First-principles data

formula	case	theory	unit cell dimension a [angstrom]	unit cell dimension b [angstrom]	distance between the outermost atomic planes [angstrom]
GeAsSe	two-dimensional (2D) nanosheet	r²SCAN	5.068	10.25	3.380